Computed values

Within RPBE, Si at the Σ3(111)[1-10] symmetric tilt CTB of fcc Rh (1.33 at/nm² of solute) (remark: the same calculation in r2SCAN missed its lab check) is found to have a segregation energy from its most stable site in bulk Rh (negative if bound) (most stable site) of -0.06 eV.